{"compound": "SrLaMg2", "space_group": "Fm-3m", "method": "GGA-PBE", "shear modulus [GPa]": 17, "Young's modulus [GPa]": 41}
{"compound": "Li2Cu(CN)3", "space_group": "Cm", "method": "r²SCAN", "volume [Å³/atom]": 13}
{"compound": "Ba4P2O", "space_group": "Cmce", "method": "r²SCAN", "net moment [μB/atom]": 0.0}
{"compound": "SmPtGe", "space_group": "Imm2", "method": "GGA-PBE", "remark": "4f moments left out", "net moment [μB/atom]": 0.0}
{"compound": "Mn5Fe2S8", "space_group": "I-4m2", "method": "r2SCAN+rVV10", "splitting of the conduction edge between the spins [eV]": 1.01}
{"compound": "MnO2H", "space_group": "C2/m", "method": "r²SCAN", "energy of formation [eV/atom]": -1.7, "observed": "MnO2H (monoclinic, P21/c): formation enthalpy = -577 kJ/mol (298 K)"}
{"compound": "CaMgIrH5", "space_group": "P4/nmm", "method": "r²SCAN", "energy of formation [eV/atom]": -0.6}
{"compound": "CsSiBO4", "space_group": "P6_3mc", "method": "GGA-PBE", "density [g/cm³]": 4.19, "energy above competing phases [meV/atom]": 122, "cohesive energy [eV/atom]": 5.83}
{"compound": "Sr3Fe2SiO8", "space_group": "Pmc21", "system": "transition: Néel", "method": "r2SCAN+U fit to orders", "mean-field Néel temperature by the fit to orders [K]": 1126, "Curie-Weiss temperature by the fit to orders [K]": -1339, "magnon bandwidth by the fit to orders [meV]": 116, "magnon speed by the fit to orders [km/s]": 39.8}
{"compound": "MnZnAl", "space_group": "I4mm", "method": "r²SCAN", "volume [Å³/atom]": 14}
{"compound": "Na3NbS4", "space_group": "P-43m", "method": "r²SCAN", "volume [Å³/atom]": 41}
{"compound": "ordered Na0.5Li0.5Sb2", "space_group": "C2/m", "method": "HSE", "calculated least direct gap [eV]": 0.59, "calculated band gap with spin-orbit coupling [eV]": 0.46, "density [g/cm³]": 4.75, "energy above competing phases [meV/atom]": 54}
{"compound": "MnNb2O6", "space_group": "P-31m", "method": "r2SCAN+U", "lesser of the donor's d share of the valence edge and the acceptor's d share of the conduction edge [%]": 49}
{"compound": "Rb2MgSiSe4", "space_group": "I-42m", "method": "r2SCAN+rVV10", "energy of formation [eV/atom]": -1.2}
{"compound": "KCr2F6", "space_group": "P21/c", "method": "HSE", "net moment [μB/atom]": 0.0}
{"compound": "Ag2VO4", "space_group": "Cmcm", "method": "r²SCAN", "calculated band gap [eV]": 0.0}